Q: What does r²SCAN give for a molecule of O₂ occupying an interstice of an amorphous InGaZnO₄ network quenched at 270 kelvin per picosecond (charge 0, as a triplet O2 molecule, with O bonded to no metal, and O bonded to In at 2.59 Å) (remark: a learned potential made the glass)?
A: The d_O–O is 1.210 Å, the ω_max of the defect (harmonic, host fixed) is 1529 1/cm and the average net Bader charge on that O is -0.07 e.